Crystal, Case, Functional, Remark, Result
"(100) surface of silicon, initially bare with p(2×2) buckled dimers, after addition of 13.5 fluorine atoms per square nanometer", "one impact of a neutral 25 eV Ar atom, incident along the normal, aimed at a point 0.1 Å from the highest Si atom, on a line that passes 1.30 Å from F 0.8 Å above the top and 1.50 Å from F 0.6 Å above the top, slab at 0 K, depths below the host's highest atom, negative above it", r²SCAN molecular dynamics, "one trajectory, not a mean", "E_kin,slab(t = 60 fs) 10.98 eV; E_kin,slab(t = 81.4 fs) 7.62 eV; E_kin,slab(t = 102.4 fs) 8.13 eV; E_kin,slab(t = 123.1 fs) 8.69 eV; E_kin,slab(t = 165.1 fs) 7.69 eV; E_kin,slab(t = 542.2 fs) 4.30 eV"
bare W(100), "one impact of a neutral 8 eV He atom, incident along the normal, on a line that passes 1.45 Å from W at the top and 1.35 Å from W 1.5 Å below the top, slab at 0 K, depths below the host's highest atom, negative above it", r²SCAN molecular dynamics, "one trajectory, not a mean", "E_kin,slab(t = 18.9 fs) 0.06 eV; E_kin,slab(t = 24.3 fs) 0.15 eV; E_kin,slab(t = 56.8 fs) 1.42 eV; E_kin,slab(t = 87.4 fs) 1.04 eV; E_kin,slab(t = 102.3 fs) 0.69 eV; E_kin,slab(t = 111.4 fs) 0.77 eV"